Computed values

Formula & Symmetry & System & Theory & Remark & Result \\
\hline
Sn2GeSi5 & Cmm2 & - & B3PW91 & - & calculated smallest direct gap 1.126 eV \\
ZnMn₂SnO₆ & R3 & opposite spins on successive (0001) layers & PBEsol+U & - & largest spin moment on one atom 4.578 μB \\
Al₂B₆N₅P₃ & P3m1 & -2% [11̄00] uniaxial strain & AM05 & - & calculated band gap 0.00 eV \\
ScInAlN3 & P3m1 & - & HSE06 hybrid DFT & - & calculated band gap 1.99 eV \\
C4H3N3 & Pc & at 6 GPa & HSE06+D3(BJ) & - & calculated band gap 5.22 eV \\
Ag₂HfSO₆ & R3 & - & r2SCAN meta-GGA & - & volume 12.3 Å³/atom \\
Pd₇PbP₂ & I4/mmm & biaxial ε∥ = +2.4%, (001) plane & MS-B86bl & doubtful & density of states within about 0.2 eV of the Fermi level 0.494 states/eV per atom \\
CoPtIr₂Si₄ & Pm & - & r2SCAN meta-GGA & - & volume 13.8 Å³/atom \\